Simulation summary

- Cu2SiS3, (010) film, about 11 Å thick (on the ordered crystal's own axes), with Se for the outermost S: DFT-PBEsol avg. NN distance rNN 2.164 Å, vertical distance between the top and bottom atoms 9.513 Å, first-neighbor distance from a substitutional site to the film's host atoms 2.224 Å
- monoclinic gallium aluminum phosphide (Ga2AlP3) (space group Cc, no. 9), (010) slab, 11.6-Å-thick slab: TASK electron affinity 3.76 eV
- Ba3MgGe2 (space group Ibam), (010) surface, 23.0 Å film: LAK calculated direct gap Eg,dir 0.399 eV
- monoclinic intermetallic Ti9Al4Ga2 (space group Cm, no. 8): DFT-PBEsol near-Fermi-level density of states (DOS, window half-width ≈ 0.4 eV) 0.934 states/eV per atom, spin polarization near the Fermi level -1.04 %, largest local magnetic moment (spin contribution) 0.375 Bohr magnetons, excess enthalpy over a mechanical mixture of R-3m Ti3Al2 and R-3m Ti3Ga2 0.102 meV/atom
- Ca2HfPbO6 (space group P21/c), (010) surface, 11.6 Å film: DFT-PBEsol VBM depth below vacuum 6.23 eV
- trigonal S3 Sn2 Te1 (space group P3m1, no. 156), neutral V_S center (site 5 of 6), calculated in a cell of 48 atoms: r²SCAN+D3(BJ) near-Fermi-level density of states (DOS, window half-width ≈ 0.4 eV) 0.202 states/eV per atom
- orthorhombic yttrium nickel zinc arsenide (Y2Ni4ZnAs3) (space group C222, no. 21), Au_Ni center (site 2 of 3), 1 out of 12: DFT-r2SCAN near-Fermi-level density of states (DOS, window half-width ≈ 0.4 eV) 0.491 states/eV per atom
- TiAu2Al (space group P4/mmm), (110) surface, 4.3 Å film: DFT-PBEsol work function 4.46 eV
- tetragonal intermetallic Zr8Cu (space group I4/mmm, no. 139): DFT-PBEsol bulk modulus K 98 GPa
- tetragonal intermetallic Hf2Pt2InBi (space group I-42d, no. 122), neutral Bi_Pt center, calculated in a cell of 24 atoms: DFT-HSE06 calculated gap between the highest occupied and lowest unoccupied levels 0.000 eV
- monoclinic intermetallic MnFe3Co10 (space group Pm, no. 6): DFT-PBEsol (remark: doubtful) V/N 10.3 A^3/atom
- Pb4SnS2Se3 (space group Cm), (010) surface, 4.2 Å film: DFT-PBEsol VBM depth below vacuum 4.69 eV
- trigonal magnesium yttrium platinum silicide (MgYPt2Si2) (space group P-3m1, no. 164), (11-20) slab, 8.4-Å-thick slab: DFT-r2SCAN work function 4.30 eV
- rhombohedral zinc chromium aluminum selenide (Zn2Cr3AlSe8) (space group R-3m, no. 166), neutral V_Se center (next to 1 Al, 2 Cr and 1 Zn), calculated in a cell of 28 atoms: SOGGA (remark: doubtful: the moment doesn't fit the electron count, so bands are partly filled on this k-mesh) net spin magnetization integrated over the cell 19.78 Bohr magnetons, largest local magnetic moment (spin contribution) 3.321 Bohr magnetons
- SrAu6Si (space group R-3m): BEEF-vdW (remark: doubtful: it includes the strain energy of another functional's geometry) formation energy from the elements -0.26 eV atom⁻¹
- tetragonal intermetallic KNaMg2Bi2 (space group P4mm, no. 99), neutral Mg_Na center, 24-atom cell, chemical potentials of the pure elements: DFT-r2SCAN energy of formation 1.56 eV